Computed values

Calculations on Al₂GaInTe₆ (P1, no. 1) with derived from a search for surface states (r²SCAN) (remark: may differ on a face or cut of like energy) yield a bulk bandgap retention at the surface with a semilocal functional of 100 %.
Calculations on MgSi4O9 (P-1) with derived from a search for surface states (r²SCAN) yield a bulk bandgap retention at the surface with a semilocal functional of 88 %.
With derived from a search for surface states (r²SCAN), we obtain for InZnMg₃SbTe₄ (Cm, no. 8) (remark: may differ on a face or cut of like energy) a bulk bandgap retention at the surface with a semilocal functional of 95 %.
Calculations on Pb₄Ca₂SrS₇ (C2/m, no. 12) with derived from a search for surface states (r²SCAN+rVV10) (remark: may differ on a face or cut of like energy) yield a bulk bandgap retention at the surface with a semilocal functional of 98 %.
With derived from a search for surface states (r²SCAN), we obtain for Al₄BaO₇ (Pmn2₁, no. 31) (remark: a learned potential puts a cut that couldn't be used 0.18 J/m² lower) a bulk bandgap retention at the surface with a semilocal functional of 53 %.
With derived from a search for surface states (r²SCAN), we obtain for Mg4ZrN4 (P-1) a bulk bandgap retention at the surface with a semilocal functional of 86 %.
Calculations on AuLuO₂ (R3̄m, no. 166) with derived from a search for surface states (r²SCAN) yield a bulk bandgap retention at the surface with a semilocal functional of 99 %.
With derived from a search for surface states (r²SCAN+rVV10), we obtain for Be₂ZnMgTe₄ (P2₁, no. 4) (remark: may differ on a face or cut of like energy) a bulk bandgap retention at the surface with a semilocal functional of 100 %.
Calculations on AlIn₃Tl₄S₈ (Cc, no. 9) with derived from a search for surface states (r²SCAN+rVV10) yield a bulk bandgap retention at the surface with a semilocal functional of 100 %.
With derived from a search for surface states (r²SCAN), we obtain for SiO(SO4) (C2/c) a bulk bandgap retention at the surface with a semilocal functional of 92 %.
With derived from a search for surface states (r²SCAN+rVV10), we obtain for ordered MgTe₀.₅Se₀.₅ (P4̄m2, no. 115) (remark: may differ on a face or cut of like energy) a bulk bandgap retention at the surface with a semilocal functional of 91 %.